Computed values

AgRh0.767Ga0.233O2 (R-3m, no. 166), randomly mixed alloy by DFT-HSE06 -> calculated energy gap including spin-orbit interaction 2.49 eV, calculated minimum direct band gap 2.87 eV, calculated bowing parameter b of the energy gap 0.66 eV
Mg2Rh3Sb2 (R3m), (01-12) surface, ending in Mg over Mg and 2 Rh by DFT-r2SCAN -> electron work function 3.33 eV
CuIn0.875Al0.125Se2 (I-42d, no. 122), randomly mixed alloy by DFT-r2SCAN -> formation energy per atom -0.58 eV atom⁻¹
åkermanite-type Ba2CoGe2O7(1 0 0) surface, top layer a half-occupied layer of CoO, then O, from the bulk band edges by r2SCAN+U -> ionization energy 5.18 eV